With r²SCAN, we obtain for tetragonal Ag5In2Mg (I4/mmm) a plasma frequency of 7.69 eV, a rms Fermi velocity of 12.6 ×10⁵ m/s, a resistivity times mean free path of 10.8 ×10⁻¹⁶ Ω m², a lowest plasma frequency of 7.58 eV, a highest plasma frequency of 7.91 eV and a resistivity times mean free path along best axis of 10.2 ×10⁻¹⁶ Ω m².
Calculations on tetragonal MoO6Pd2 (P42/mnm) with r²SCAN yield an electron mass (in the ab plane) of 0.84 m_e and an electron mass (along c) of 0.42 m_e.
Calculations on KLiThBr6 (P-31c) with r2SCAN+rVV10 shifted to the HSE06 gap yield a refractive index at 589 nm (across c) of 1.80 and a refractive index at 589 nm (along c) of 1.78.
Calculations on tetragonal CaF8Li2Mo (I-4) with r2SCAN+U yield a mean electron effective mass of 9.00 m_e.
With r²SCAN, we obtain for tetragonal Mn2Na2OSe2 (I4/mmm) a largest spin moment within a sphere of 3.97 μB, a mean spin splitting in the top 1 eV of filled states of 0.588 eV, a mean spin splitting in the bottom 1 eV of empty states of 0.20 eV and a best other order less best altermagnet of 0.7 meV per magnetic atom.
With HSE06, we obtain for tetragonal IrMgSc (I4mm) a calculated least direct gap of 0.24 eV, a calculated band gap with spin-orbit coupling of 0.06 eV and a calculated least direct gap with spin-orbit coupling of 0.14 eV.
With r2SCAN+rVV10, we obtain for Ca4P (Pm-3m) a mean Bader charge (Ca) of 0.59 e and a mean Bader charge (P) of -2.34 e.
With r²SCAN, we obtain for the Mössbauer signal from 119Sn nuclei in trigonal F9Mn2Rb3Sn (P-3m1) an isomer shift against CaSnO3 or SnO2 (Sn) of 4.48 mm/s, a quadrupole splitting (Sn) of 0.11 mm/s, a field gradient Vzz (Sn) of -1.33 ×10²¹ V/m² and a field gradient's asymmetry (Sn) of 0.00.
With r²SCAN, we obtain for Ho5Tl3 (I4/mcm) a resistivity times mean free path along worst axis of 82.2 ×10⁻¹⁶ Ω m².
With r²SCAN, we obtain for rhombohedral Mg4PdZn2 (R-3m) a states at the Fermi level of 0.31 per eV per atom.
Calculations on orthorhombic GaKSb4 (Pnma) with r2SCAN+rVV10 yield a gap slope with pressure of -8.5 meV/GPa, a calculated gap slope with log volume of 0.21 eV, a calculated least direct gap slope with log volume of 0.21 eV and a hydrostatic bulk modulus of 25.0 GPa.
Calculations on AgCuF4 (C2/c) with r²SCAN yield a r2SCAN gap without the coupling of 0.41 eV.